Calculated properties

| Crystal | Symmetry | Case | Method | Result |
|---|---|---|---|---|
| aluminium nitride | - | (11-20)-oriented slab, ≈8 Å thick, Al → In substitution at the outermost Al sites | PBE | average nearest-neighbor distance 1.940 angstrom; height difference Δz between the highest and lowest atoms 6.682 angstrom; nearest-neighbour separation between a substitutional atom and the host film 2.144 angstrom |
| MnP-type nickel monogermanide(100) surface | - | 10.8 Å thick layer | PBE | average nearest-neighbor distance 2.373 angstrom; distance between the top and bottom atomic planes of the slab 10.06 angstrom; shortest nearest-neighbor distance 2.335 angstrom |
| HfSnS2Se2 | Pm | sheet, 2 layers | PBE+D3(BJ) | average nearest-neighbor distance 2.582 angstrom; height difference Δz between the highest and lowest atoms 9.100 angstrom; mean interlayer distance 6.003 angstrom |
| InLiO | - | (110) film, about 9 Å thick (on the ordered crystal's own axes), with Au for the outermost In | PBE | average nearest-neighbor distance 2.081 angstrom; height difference Δz between the highest and lowest atoms 6.440 angstrom; nearest-neighbour separation between a substitutional atom and the host film 2.264 angstrom |
| rock-salt magnesium sulphide(001) surface | Fm-3m | 10.4 Å thick layer | PBEsol | average nearest-neighbor distance 2.547 angstrom; distance between the top and bottom atomic planes of the slab 7.933 angstrom; shortest nearest-neighbor distance 2.499 angstrom |
| Cu2SeTe | Pmm2 | nanosheet, 1L | PBE+D3(BJ) | average nearest-neighbor distance 2.481 angstrom; height difference Δz between the highest and lowest atoms 3.739 angstrom; cell length a 3.068 angstrom; unit-cell parameter b 3.912 angstrom |
| TiCoCuAl | Pmm2 | (110) surface, 4.4 Å film | r²SCAN | average nearest-neighbor distance 2.377 angstrom; distance between the top and bottom atomic planes of the slab 2.694 angstrom; shortest nearest-neighbor distance 2.322 angstrom |
| Janus PtSSe | P3m1 | nanosheet, 5L | PBE+D3(BJ) | average nearest-neighbor distance 2.450 angstrom; height difference Δz between the highest and lowest atoms 21.55 angstrom; mean interlayer distance 4.757 angstrom |
| γ-molybdenum monocarbide(11-20) surface | P-6m2 | 7.3 Å thick layer | PBE | average nearest-neighbor distance 2.116 angstrom; distance between the top and bottom atomic planes of the slab 5.641 angstrom; shortest nearest-neighbor distance 2.029 angstrom |
| copper(110) surface | Fm-3m | 3.8 Å thick layer | PBEsol | average nearest-neighbor distance 2.431 angstrom; distance between the top and bottom atomic planes of the slab 2.398 angstrom; shortest nearest-neighbor distance 2.398 angstrom |
| ZrAlN2 | P-3m1 | (10-10) surface, 7.8 Å film | PBE | average nearest-neighbor distance 2.068 angstrom; distance between the top and bottom atomic planes of the slab 6.526 angstrom; shortest nearest-neighbor distance 1.995 angstrom |
| LuScSbBi | - | (11-20) film, about 9 Å thick, with As for the outermost Bi | PBE | average nearest-neighbor distance 2.818 angstrom; height difference Δz between the highest and lowest atoms 6.849 angstrom; nearest-neighbour separation between a substitutional atom and the host film 2.706 angstrom |